Calculations on the (100) surface of V3MoS8 (space group Cm) (ending in 2 S over VMo and, on the other side, ending in 2 S over 2 V) with r²SCAN+rVV10 yield a mean surface energy of 0.19 J/m², a cleavage energy of 24.3 meV/Å² and a mean tensile surface stress averaged over directions of 0.1 N/m. With HSE06, we obtain for a La dopant on a Zr site neighboring a Ga dopant on a Zr site in monoclinic ZrO$_{2}$ (space group P2$_{1}$/c) (remark: the host may rearrange around Ga_Zr–La_Zr(+1); a lower state of Ga_Zr–La_Zr(+1) may be missing; the host may rearrange around Ga_Zr(+1)) a binding energy (positive if they attract) (Ga_Zr(+1) + La_Zr(0) → Ga_Zr–La_Zr(+1)) of 1.90 eV. With r²SCAN with HSE06 band edges, we obtain for a S vacancy in K$_{2}$Ag$_{4}$S$_{3}$ (space group C2/m) (site 4i at 0.03 0 0.78, in the growth that favours it most) (remark: further charges may be stable) a formation energy with Fermi level in mid gap of 1.49 eV. Calculations on Bi$_{3}$Mn$_{2}$Sb$_{3}$O$_{14}$(11-20) surface (space group R-3m) (top layer half a plane of Bi$_{2}$Sb$_{2}$, then 2 O) with r²SCAN+U yield a surface energy of 0.9 J/m2.